{"compound": "VNbC2", "space_group": "P-6m2, hexagonal", "system": "-1.5% equibiaxial strain in (0001)", "method": "AM05", "magnetic moment per atom [Bohr magnetons per atom]": 0.10}
{"compound": "CrVP2", "space_group": "P-3m1, trigonal", "system": "using the CrVAs2 cell parameters", "method": "DFT-PBE", "magnetic moment per atom [Bohr magnetons per atom]": 0.89}
{"compound": "MoMnN", "space_group": "F222, orthorhombic", "method": "DFT-r2SCAN", "remark": "doubtful", "magnetic moment per atom [Bohr magnetons per atom]": 0.74}
{"compound": "RbK2NiF6", "space_group": "I4/m, tetragonal", "method": "PBE+U", "magnetic moment per atom [Bohr magnetons per atom]": 0.30}
{"compound": "Ni", "space_group": "Fm-3m, cubic", "method": "DFT-PBE", "magnetic moment per atom [Bohr magnetons per atom]": 0.61, "experiment": "saturation moment per atom 0.606 μB (extrapolated to 0 K)"}
{"compound": "La2MnCoSi2", "space_group": "P-4m2, tetragonal", "system": "+2% equibiaxial strain in (001)", "method": "DFT (LDA)", "magnetic moment per atom [Bohr magnetons per atom]": 0.00}
{"compound": "MnFePt6", "space_group": "Fm-3m", "method": "DFT-PBE", "magnetic moment per atom [Bohr magnetons per atom]": 1.10}
{"compound": "V2SSe3", "space_group": "P3m1, trigonal", "system": "+2% equibiaxial strain in (0001)", "method": "r2SCAN+rVV10", "magnetic moment per atom [Bohr magnetons per atom]": 0.32}
{"compound": "BiVS4", "space_group": "P-6m2, hexagonal", "system": "uniaxial strain ∥ [1-100]: +1.2%", "method": "PBE+D3(BJ)", "magnetic moment per atom [Bohr magnetons per atom]": 0.12}
{"compound": "Eu3In4Si6", "space_group": "P-3m1", "method": "PBE+U", "magnetic moment per atom [Bohr magnetons per atom]": 1.62}
{"compound": "Mn2Co3Ni3", "space_group": "P-4m2, tetragonal", "method": "DFT-PBE", "remark": "doubtful", "magnetic moment per atom [Bohr magnetons per atom]": 1.27}
{"compound": "MnFeAl2Sn2", "space_group": "P-4m2", "system": "-2.4% biaxial strain in the (001) plane", "method": "AM05", "magnetic moment per atom [Bohr magnetons per atom]": 0.39}
{"compound": "MnCo2Ni", "space_group": "Pmm2, orthorhombic", "method": "RPBE", "magnetic moment per atom [Bohr magnetons per atom]": 1.62}
{"compound": "Gd2SeP", "space_group": "R-3m, rhombohedral", "system": "ε_biax = +1.5% in the (0001) plane, all other strains zero", "method": "DFT-PBEsol", "magnetic moment per atom [Bohr magnetons per atom]": 0.00}
{"compound": "BiMn2SbO6", "space_group": "R3, rhombohedral", "system": "ferromagnetic", "method": "DFT-HSE06", "magnetic moment per atom [Bohr magnetons per atom]": 0.80}
{"compound": "TiCrCo4", "space_group": "F-43m, cubic", "system": "-0.75% equibiaxial strain in (001)", "method": "PW91", "magnetic moment per atom [Bohr magnetons per atom]": 1.31}